Computed values

crystal; symmetry; theory; formation energy [eV/atom]
AgCuAu2Sn2; Immm, #71; r2SCAN meta-GGA; -0.04
Sc8Ag4LiMg2Cu; Imm2, #44; PET-OMat-S (machine-learned potential); -0.15